{"compound": "gallium dangling bond back-bonded to three N atoms with an H atom added, near the interface of SiO2 on GaN(1-100)", "system": "located in GaN, interface 2 at a distance of 0.7 Å", "method": "r2SCAN", "remark": "one site in one model; a lower structure may be missing; not checked against measurements", "binding energy (positive if bound) relative to a free H atom (Fermi level at mid-gap of GaN) [eV]": 2.27, "binding energy (positive if bound) relative to a free H atom (Fermi level at the CBM of GaN) [eV]": 3.32}
{"compound": "V_O + H near the interface of a-La2O3 on a-SiO2", "system": "in the amorphous SiO2, 6.0 Å away from interface 1", "method": "HSE06", "remark": "one site in one model; includes a wider rearrangement of the stack; not checked against measurements", "binding energy (positive if bound) relative to a free H atom (charge +1 before and after) [eV]": 4.23, "binding energy (positive if bound) relative to a free H atom (charge -1 before and after) [eV]": 4.34, "binding energy (positive if bound) relative to a free H atom (Fermi level at mid-gap of amorphous La2O3) [eV]": 1.80, "binding energy (positive if bound) relative to a free H atom (Fermi level at the CBM of amorphous La2O3) [eV]": 2.78}
{"compound": "an N dangling bond (backed by two Si and one Ga) with added H near the interface of Si3N4 on the polar faces of GaN", "system": "1.3 Å into the amorphous Si3N4 from interface 1, the Ga face, (0001), of GaN against Si3N4", "method": "r2SCAN", "remark": "one site in one model; a lower structure may be missing; a form with H as a separate proton is probably lower; not checked against measurements", "binding energy (positive if bound) relative to a free H atom (Fermi level at the VBM of GaN) [eV]": 4.09}
{"compound": "a Ge dangling bond (backed by three Ge) with added H near the interface of GeO2 on Ge(001)", "system": "1.5 Å into the Ge from interface 2", "method": "HSE06", "remark": "one site in one model; a lower structure may be missing; not checked against measurements", "binding energy (positive if bound) relative to a free H atom (charge 0 before and after) [eV]": 3.08, "binding energy (positive if bound) relative to a free H atom (Fermi level at the VBM of Ge) [eV]": 3.08, "binding energy (positive if bound) relative to a free H atom (Fermi level at mid-gap of Ge) [eV]": 2.77, "binding energy (positive if bound) relative to a free H atom (Fermi level at the CBM of Ge) [eV]": 2.43}
{"compound": "F on N's site with added H near the interface of Al2O3 on GaN(0001)", "system": "in the GaN, 4.7 Å away from interface 1 with Al2O3, gallium face (0001)", "method": "HISS", "remark": "one site in one model; not checked against measurements", "binding energy (positive if bound) relative to a free H atom (charge +1 before and after) [eV]": 2.81, "binding energy (positive if bound) relative to a free H atom (Fermi level at mid-gap of GaN) [eV]": 1.57, "binding energy (positive if bound) relative to a free H atom (Fermi level at the CBM of GaN) [eV]": 1.65}
{"compound": "B on Si's site with added H near the interface of pseudomorphic Si0.75Ge0.25 on Si(001)", "system": "z = 7.5 Å into Si, with z = 0 at interface 1", "method": "r2SCAN", "remark": "one site in one model; not checked against measurements", "binding energy (positive if bound) relative to a free H atom (Fermi level at the VBM of Si0.75Ge0.25) [eV]": 1.87, "binding energy (positive if bound) relative to a free H atom (Fermi level at mid-gap of Si0.75Ge0.25) [eV]": 1.59, "binding energy (positive if bound) relative to a free H atom (Fermi level at the CBM of Si0.75Ge0.25) [eV]": 1.30}
{"compound": "an O dangling bond (backed by two Hf) with added H near the interface of amorphous HfO2 on monolayer MoS2", "system": "1.2 Å into the amorphous HfO2 from interface 1", "method": "r²SCAN+rVV10", "remark": "one site in one model; a lower structure may be missing; not checked against measurements", "binding energy (positive if bound) relative to a free H atom (charge 0 before and after) [eV]": 4.99, "binding energy (positive if bound) relative to a free H atom (Fermi level at the VBM of monolayer MoS2) [eV]": 4.99, "binding energy (positive if bound) relative to a free H atom (Fermi level at mid-gap of monolayer MoS2) [eV]": 4.27, "binding energy (positive if bound) relative to a free H atom (Fermi level at the CBM of monolayer MoS2) [eV]": 3.40}
{"compound": "V on Si's site with added H near the interface of nitrided SiO2 on the polar faces of 4H-SiC", "system": "interface 1 of nitrided SiO2 on Si-face 4H-SiC (0001), 3.1 Å into the 4H-SiC", "method": "r2SCAN", "remark": "one site in one model; not checked against measurements", "binding energy (positive if bound) relative to a free H atom (charge +1 before and after) [eV]": 1.81, "binding energy (positive if bound) relative to a free H atom (charge 0 before and after) [eV]": 1.40, "binding energy (positive if bound) relative to a free H atom (charge -1 before and after) [eV]": 1.19, "binding energy (positive if bound) relative to a free H atom (Fermi level at the VBM of 4H-SiC) [eV]": 2.39, "binding energy (positive if bound) relative to a free H atom (Fermi level at mid-gap of 4H-SiC) [eV]": 1.40, "binding energy (positive if bound) relative to a free H atom (Fermi level at the CBM of 4H-SiC) [eV]": 1.69}
{"compound": "N_O-H complex near the a-HfO2/a-In3GaZn2O8 interface", "system": "in the amorphous In3GaZn2O8, 0.5 Å away from interface 1", "method": "HSE06", "remark": "one site in one model; the passivant doesn't stay bonded at the defect; not checked against measurements", "binding energy (positive if bound) relative to a free H atom (charge +1 before and after) [eV]": 3.76}
{"compound": "N on O's site with added H near the interface of amorphous SiO2 on amorphous InGaZnO4", "system": "6.5 Å into the amorphous InGaZnO4 from interface 1", "method": "HSE06", "remark": "one site in one model; not checked against measurements", "binding energy (positive if bound) relative to a free H atom (charge 0 before and after) [eV]": 4.41, "binding energy (positive if bound) relative to a free H atom (Fermi level at the CBM of amorphous InGaZnO4) [eV]": 3.57}
{"compound": "an O vacancy with added H near the interface of Al2SiO5 on GaN(0001)", "system": "0.8 Å into the amorphous Al2SiO5 from interface 1, the Ga face, (0001), of GaN against Al2SiO5", "method": "HISS", "remark": "one site in one model; not checked against measurements", "binding energy (positive if bound) relative to a free H atom (charge +1 before and after) [eV]": 3.59, "binding energy (positive if bound) relative to a free H atom (Fermi level at the CBM of GaN) [eV]": 2.82}
{"compound": "V_O + H near the interface of a-Al2O3 on a-InGaZn4O7", "system": "in the amorphous Al2O3, 0.4 Å away from interface 2", "method": "HISS", "remark": "one site in one model; the defect moves or rebonds away from this site; a lower state of another sort isn't counted; an unsure charge correction; a lower structure may be missing; the passivant doesn't stay bonded at the defect; includes a wider rearrangement of the stack; not checked against measurements", "binding energy (positive if bound) relative to a free H atom (Fermi level at the VBM of amorphous InGaZn4O7) [eV]": 5.38, "binding energy (positive if bound) relative to a free H atom (Fermi level at mid-gap of amorphous InGaZn4O7) [eV]": 3.69, "binding energy (positive if bound) relative to a free H atom (Fermi level at the CBM of amorphous InGaZn4O7) [eV]": 1.99}